First-principles data

Q: What does hybrid DFT (HSE06) give for the O_i^{×} defect in In7Y (space group #225) (supercell of 32 atoms)?
A: The average DOS within approximately ±0.4 eV of the Fermi level is 0.420 states/eV per atom.

Task: estimate the DFT (PBEsol) result for Fe3CoPtNi (space group Amm2).
Answer: average DOS within approximately ±0.4 eV of the Fermi level 1.100 states/eV per atom, degree of spin polarisation around E_F -23.99 % and largest on-site spin moment 2.621 μB